Simulation summary

MgO [Fm-3m], Ce on Mg's site, charge +2, no free-carrier scattering, 1e20 defects/cm³ | PBEsol (partly with r²SCAN force constants) + T-matrix and Boltzmann transport (remark: the same calculation in r2SCAN missed its lab check on dopants that give free carriers) | mean rate of pure mass-difference scattering of phonons by defects at 2 THz: 4.3 ns⁻¹ | mean rate of pure mass-difference scattering of phonons by defects at 3 THz: 86 ns⁻¹ | mean rate of pure mass-difference scattering of phonons by defects at 4 THz: 400 ns⁻¹ | mean rate of pure mass-difference scattering of phonons by defects at 6 THz: 55 ns⁻¹ | mean rate of pure mass-difference scattering of phonons by defects at 8 THz: 26 ns⁻¹ | mean rate of pure mass-difference scattering of phonons by defects at 12 THz: 20 ns⁻¹